DFT results

Rh<sub>2</sub>AgZn<sub>3</sub> [#123] by WC -> density of states within about 0.2 eV of the Fermi energy 0.256 states/eV per atom
tetragonal U<sub>3</sub>Si, (101) facet, 7.3 Å thick film by DFT (r2SCAN) -> density of states within about 0.2 eV of the Fermi energy 2.467 states/eV per atom
Ba<sub>2</sub>SrAg [#62], (010) facet, 5.5 Å thick film by DFT (PBEsol) -> density of states within about 0.2 eV of the Fermi energy 1.267 states/eV per atom
AuAsTe [#12] by optB86b-vdW -> density of states within about 0.2 eV of the Fermi energy 0.310 states/eV per atom